First-principles data

- interstitial H close to the a-Al₂O₃/(2̄01)-oriented β-Ga₂O₃ interface, d = 4.7 Å from interface 1 into a-Al₂O₃, bonding: 1 O (q = +1), 2 Al (q = -1): HISS (remark: one site in one model; shallow levels aren't counted; its depth differs with its charge) stable charge across the gap of β-Ga2O3 1 e